{"formula": "(100) cubic YbSn3 surface", "sg": "Pm-3m, cubic", "case": "terminated by half a plane of Sn over YbSn", "xc": "DFT (r2SCAN)", "tensile surface stress averaged over directions [N/m]": 0.7}
{"formula": "(100) orthorhombic Tb3NiSi2 surface", "sg": "Pnma, orthorhombic", "case": "terminated by Si over Tb", "xc": "DFT (r2SCAN)", "tensile surface stress averaged over directions [N/m]": 1.3}
{"formula": "(110) orthorhombic MgSe2O5 surface", "sg": "Pbcn, orthorhombic", "case": "terminated by O over Mg", "xc": "DFT (r2SCAN)", "tensile surface stress averaged over directions [N/m]": 0.3}
{"formula": "(010) orthorhombic Cu2MnGeSe4 surface", "case": "terminated by 2 Se over 2 Cu", "xc": "DFT (r2SCAN)", "tensile surface stress averaged over directions [N/m]": 0.2}
{"formula": "(101) monoclinic ordered Cd0.5Zn0.5Te0.75Se0.25 surface", "sg": "C2, monoclinic", "case": "terminated by Cd2Zn2Te3Se over Cd2Zn2Te3Se", "xc": "r2SCAN+rVV10", "tensile surface stress averaged over directions [N/m]": 0.3}
{"formula": "(100) CsCl-type ScIr surface", "case": "terminated by half a plane of Ir over Sc", "xc": "DFT (r2SCAN)", "tensile surface stress averaged over directions [N/m]": 1.6}
{"formula": "(001) orthorhombic Ti3B4 surface", "sg": "Immm, orthorhombic", "case": "terminated by Ti over B", "xc": "DFT (r2SCAN)", "tensile surface stress averaged over directions [N/m]": 3.0}
{"formula": "Ag3BiTe3", "sg": "R-3", "case": "(10-11) surface, ending in Te over Ag", "xc": "r2SCAN+rVV10", "tensile surface stress averaged over directions [N/m]": -0.2}